Simulation summary

LDA predicts that the AuCdSn$_8$ (010) surface (C222) (film 11.8 angstroms in thickness) (remark: doubtful) has an electronic DOS in a window of about ±0.2 eV centered on the Fermi energy of 0.428 states/eV per atom.

LDA predicts that the (11-20) face of moncheite (PtTe$_2$) (film 10.1 angstroms in thickness) has a mean nearest-neighbour (NN) spacing of 2.581 Å, a film thickness (nucleus to nucleus) of 7.883 Å and a min. internuclear distance of 2.562 Å.

SevenNet-0 (machine-learned potential) gives ZnCd$_3$Se$_4$O$_{12}$ (P-1) a volume of 13.8 Å3/atom.

PBEsol predicts that HfTaSi$_2$ (R-3m) has a ΔH$_f$ of -0.35 eV/atom.